## In0.0625Al0.75Ga0.1875N/Al0.9375In0.0625N heterojunction, strained to AlN (0001)
HSE06 with spin–orbit coupling results
conduction band offset ΔEc (positive if lower in the first layer): 0.287 eV
calculated band gap Eg of the first layer: 4.45 eV
calculated band gap Eg of the second layer: 4.97 eV